Calculated properties

crystal, case, method, result
clean GaSb(110), "reaction Sb(CH3)3(g) → Sb(CH3)2* + CH3* (dissociative adsorption; Sb(CH3)2 goes to the Sb atom and CH3 to the Ga atom) at two bonded surface atoms (bare Ga and bare Sb), 1.58 nm² cell", r2SCAN+rVV10, Bader charge of the reacting Ga atom at the transition state 0.48 e; Bader charge of the reacting C atom at the transition state -0.42 e
GaN(10-10) clean surface, "reaction N2H4(g) → NH2* + NH2* (dissociative adsorption; NH2 goes to the Ga atom and NH2 to the N atom) at two top atoms that face each other across a trough (bare Ga and bare N), A = 1.32 nm² per surface cell", r2SCAN+rVV10, Bader charge of the reacting Ga atom at the transition state 1.73 e